Simulation summary

Q: What does PBEsol ΔSCF on r2SCAN+rVV10 geometries give for a surface W atom (bonded to 10 W, and to F of the adsorbate; 0.1 Å above the adsorbate-free surface's top heavy atom; one of 4 alike) beside reacted F2 (split into 2 × F (on W)) on clean W(110) (at a coverage of 0.88/nm²) (remark: its lab check passed, but had no case like this; other products may be lower)?
A: The W 4f7/2 core-level binding energy (CLBE, Fermi-level reference, aligned to one measured peak) is 31.44 eV and the W 4f7/2 relative binding energy (substrate line set to zero) is 0.05 eV.